Q: What does rev-vdW-DF2 give for the reaction SiH* → H* + Si* on Ni(111) (remark: the saddle is mainly another motion than the bond's breaking)?
A: The Si-H bond length in the transition state (breaking bond) is 1.54 Å, the absolute value of the transition-state imaginary frequency, frozen slab is 628 cm⁻¹, the total net Bader charge of the adsorbed species in the TS geometry is 0.40 e and the ΔZPE‡ (forward) is -0.05 eV.

Task: estimate the r²SCAN result for Li migration by the vacancy mechanism in Ir (space group Fm-3m) (on Ir's site, paired with a vacancy of Ir).
Answer: QTAIM (Bader) net atomic charge of Li at the saddle point 0.84 e, transition-state lithium magnetic moment 0.0 μ_B, relaxation volume at the saddle point -5.9 Å³ and d$_{min}$(Li-Ir) at the TS 2.37 Å

Task: estimate the r²SCAN result for an O atom (bonded to 1 In and 2 Ga; 2.89 Å from the defect) at an O vacancy holding two H (charge +2; as one H on metal and a hydroxyl; the missing O was bonded to 1 In, 1 Ga and 1 Zn; nearest metals Ga at 1.8 Å, In at 2.1 Å, Zn at 2.6 Å, Ga at 3.1 Å and Zn at 3.8 Å) in a-InGaZnO$_4$ at a low density of 4.75 g/cm³ (remark: not checked against measurements; a learned potential made the glass; without the cell's charged background, about 0.2 eV higher per unit of positive charge; with the core hole its sign may differ).
Answer: initial-state ΔBE(O 1s) vs. the O mean in the defect-free film 0.91 eV and ΔE$_B$(O 1s, initial state) with respect to the same site in the defect-free cell 0.81 eV

Q: What does r²SCAN give for F on C's site next to interstitial O in 4H-SiC (space group P63mc) (in its lowest form at each charge) (remark: not checked against measurements)?
A: The minimum principal component of the elastic dipole tensor for q = 0 (positive = expansive) is 8.9 eV, the median of the three elastic dipole tensor eigenvalues for the defect with charge 0 (positive when the crystal tends to expand) is 13.5 eV and the largest eigenvalue of the defect force-dipole tensor at charge 0 (positive when the defect expands the lattice) is 22.6 eV.

Task: estimate the PBEsol on rescaled r2SCAN geometries result for a free-standing 1.07 nm thick (100) film of Cu (space group Fm-3m) (6 atomic layers, with 7.8 F atoms/nm² adsorbed in an ordered layer on the top face).
Answer: DOS at E$_F$ per conductor atom 0.219 states/(eV atom)

Q: What does optB88-vdW//r2SCAN+rVV10 give for the reaction Mo(CO)6 → Mo(CO)5* + CO* at a full inhibitor layer of 1,3-dimethylimidazol-2-ylidene (bound by IMe → C5H7N2* + ½ H2; 2.6 per nm²), less one molecule per cell, on bare Mo(110) surface (supercell area of 1.54 nm²) (remark: not checked against measurements)?
A: The adsorbed-product state energy with respect to the isolated reactants is -4.34 eV.

Q: What does r2SCAN on HSE06 geometries give for a silicon-site vacancy complexed with an oxygen-site vacancy in alpha-quartz silicon(IV) oxide (charge +1, spin 1/2, about C1 symmetry, nucleus: Si with 4 O at 1.60 to 1.64 Å, 4.33 Å from the atom with the most spin) (remark: this charge is never the stable one; the isotropic part lacks core polarization)?
A: The ²⁹Si a$_{iso}$ is 2.08 MHz and the anisotropic ²⁹Si hyperfine constant b (A∥ = a + 2b) is -0.27 MHz.

Task: estimate the one-shot HSE06 on r2SCAN+rVV10 orbitals and geometries result for a free-standing (001) film of 2 cation layers cut from anatase (I41/amd) TiO2 (bare) (remark: not checked against measurements; these methods wrongly put other TiO2 phases below rutile).
Answer: E − E$_{bulk}$(rutile, P42/mnm) 833.6 meV per cation and ΔE$_{bulk}$ of the parent crystal vs. rutile (P42/mnm) -90.5 meV per cation

Q: What does vdW-DF2 give for Ru(EtCp)2 adsorbed on bare Ta(110) (coverage 0.81 × 10¹⁴ cm⁻², molecular state) (remark: the same calculation in r2SCAN+rVV10 missed its lab check; partly dissociated, with a bond stretched by over 18%; at best metastable, as a reacted form is lower in r2SCAN+rVV10)?
A: The adsorption energy, defined as E(adsorbate/surface) − E(surface) − E(free adsorbate) is -1.66 eV.

Q: What does scalar-relativistic CCSD(T) give for an isolated neutral Mg–P atom pair (lowest state found, impact parameter b = 0, vs. E$_{cm}$) (remark: not checked against measurements)?
A: The minimum internuclear distance at a collision energy of 3 eV is 1.743 Å, the minimum internuclear distance at a collision energy of 10 eV is 1.475 Å, the minimum internuclear distance at a collision energy of 30 eV is 1.137 Å, the minimum internuclear distance at a collision energy of 100 eV is 0.817 Å, the minimum internuclear distance at a collision energy of 300 eV is 0.597 Å and the minimum internuclear distance at a collision energy of 1000 eV is 0.377 Å.

Q: What does CCSD(T) with measured sublimation enthalpies and rev-vdW-DF2's formation energy of the solid give for the reaction Ni(tmeda)Cl2(g) + 4 SiH3Cl(g) → NiSi(s) + tmeda(g) + 3 SiCl2(g) + 6 H2(g) (tmeda: tetramethylethylenediamine)?
A: The ΔH_298K for the reaction is 3.10 eV.

Task: estimate the LAK on r2SCAN geometries result for a Zn atom (bonded to 4 O; 3.92 Å from the defect) at interstitial H (charge -1; as H on metal; nearest metals Zn at 1.7 Å, Zn at 1.8 Å, In at 2.1 Å, Zn at 3.1 Å and Zn at 3.7 Å) in non-crystalline In-Zn oxide of metal composition In:Zn = 1:2 (remark: such values missed their lab check; a learned potential made the glass; usually not the lowest form at this charge).
Answer: C_Q(⁶⁷Zn) -11.6 MHz

Q: What does HSE06 give for Mg_Sn defect in a free-standing 1T-SnS$_2$ monolayer (remark: such sites, shapes and spins missed their lab check)?
A: The total spin magnetisation (q = -2) is 0.0 μ_B, the nearest-neighbour Mg–S distance in charge state -2 is 2.62 Å and the Bader charge of Mg for the defect in charge state -2 is 1.69 e.

Task: estimate the r2SCAN+rVV10 result for the etch step H(g) → H (on its neighbour Si), with the surface's Ge-Si parted (the first reaction of H• near the Ge-Si dimer bond of (*Si)2(*SiH)GeH) on Si0.5Ge0.5(100)-(2×1), with one H on each dimer atom (at a site where one Si atom starts bonded to H at 1.49, Ge at 2.38, Ge at 2.39, Ge at 2.44 Å, 1.22 nm² cell) (remark: not checked against measurements; one random arrangement of the alloy).
Answer: reaction energy from the separated reactants to the product -1.21 eV

Task: estimate the DD-PBE0 result for H_i defect in amorphous In-Zn oxide, cation ratio In:Zn = 1:3 (Fermi level at the conduction band edge, relative to ½H$_2$) (remark: a learned potential made the glass; the activation energy is too high, to judge by measurements).
Answer: σ(E$_f$,min + E$_m$,LR) over samples, q = +1 0.12 eV

Q: What does r²SCAN give for two Os$_2$Al$_3$-type Ru$_2$Al$_3$(110) electrodes joined by 8 Cl atoms per nm² (bottom layer named first, in-plane close-packed directions parallel) (remark: an idealized interface)?
A: The mean net Bader charge on interlayer Cl is -0.65 e, the minimum Cl-Al internuclear distance is 2.26 Å and the minimum Cl-Ru internuclear distance is 2.40 Å.

Task: estimate the RPBE//rev-vdW-DF2 result for the reaction C2H5* → C2H4* + H* on Al/Co-terminated CoAl(110).
Answer: activation energy from the adsorbed reactant 0.32 eV

Q: What does HSE06 give for a vacancy of O next to a vacancy of O in rutile SnO2 (space group P42/mnm) (in its lowest form at each charge) (remark: not checked against measurements)?
A: The defect relaxation volume in charge state +2 at E$_F$ = E$_{VBM}$ is 2.4 Å³, the defect relaxation volume in charge state +2 at E$_F$ = E$_{CBM}$ is 20.0 Å³, the slope of defect formation energy vs. (001) biaxial tensile strain, charge state +2, Fermi level at VBM is -145 meV/% and the first derivative of the defect formation energy with respect to tensile strain, [100] uniaxial stress, q = +2, Fermi level pinned at the top of the valence band is -30 meV/%.

Task: estimate the ωB97M-V/SMD//B3LYP-D4 result for the aqueous etch step in which OH⁻ breaks the Si-O bond of the SiF$_3$-OSi(CH$_3$)$_3$ cluster (a model for a silylated oxide or low-k layer) (with 3 extra explicit water molecules and 1 M etchant, via an associative route) (remark: this method missed its lab check).
Answer: E$_{elec}$ rel. to isolated reactants (TS4, Si-O breaking) -101.5 kJ mol⁻¹ and product complex (PC) electronic energy relative to infinitely separated reactants -136.2 kJ mol⁻¹

Q: What does rev-vdW-DF2 give for the reaction Rh(acac)(cod)* → Rh(CH3C(O)CHC(CH2)O)(cod)* + H* on Rh(111) precovered with 10.2 Si per nm² (1.57 nm² cell, acac: acetylacetonate, cod: 1,5-cyclooctadiene) (remark: this method missed its lab check on clean surfaces' barriers; the barrier may be far too high, as the path may not begin at the reactant's lowest pose; only an estimate, as no saddle converged)?
A: The transition-state energy relative to the gas-phase reactant is -2.32 eV.

Q: What does RPBE//rev-vdW-DF2 give for the surface reaction WO(OH)Cl$_2$_ads + H_ads → WOCl$_2$_ads + H$_2$O_ads on Si-terminated tetragonal WSi$_2$(112) (remark: the surface itself rearranges; the saddle is only one stage's, and another may be higher; DFT didn't follow the whole path)?
A: The activation barrier from reactants adsorbed at infinite separation is 1.68 eV.

Q: What does TASK give for an O vacancy with 2 N in place of 2 O beside it near the interface of amorphous Al2O3 on amorphous InGa3Zn2O8 (0.3 Å into the amorphous InGa3Zn2O8 from interface 1) (remark: one site in one model; the defect moves or rebonds away from this site; includes a wider rearrangement of the stack; the same calculation in HSE06 missed its lab check)?
A: The ε(+4/+3) − E$_{VBM}$, a-InGa$_3$Zn$_2$O$_8$ is 1.09 eV.

Q: What does r2SCAN+rVV10//rev-vdW-DF2 give for O$_3$* → O$_2$* + O* on Ru(0001) precovered with 9.8 O/nm² (A = 1.02 nm²) (remark: the same calculation in rev-vdW-DF2 missed its lab check on clean surfaces' barriers; no saddle was found on the path)?
A: The E$_{max}$(proposed path) − E(separately adsorbed products) is 2.31 eV and the energy of the highest point on the proposed path relative to the gas-phase reactant is -3.03 eV.

Task: estimate the r2SCAN with HSE06 band edges result for the cobalt interstitial in cubic strontium titanium trioxide (remark: a lower state may be missing).
Answer: zero-phonon line for electron capture in charge state +3 1.89 eV, Franck–Condon shift for electron capture at charge +3 0.83 eV, ⟨ħω⟩ (e⁻ capture, initial q = +3) 73 meV, Huang–Rhys factor S (lower bound, electron capture, q = +3) 11.3, classical ΔE$_b$ for nonradiative electron capture at charge +3 0.35 eV and PL band width W(300 K) for electron capture by the +3 state 0.61 eV